Simulation summary

According to r²SCAN+D3(BJ), CTe2 in Pa-3 has an a of 7.562 Å, a density of 4.104 g/cm3, a mean nearest-neighbour distance of 1.904 Å, a shortest Te–neighbor distance in the first coordination shell of 1.904 Å and a longest Te bond length in the first coordination shell of 1.904 Å.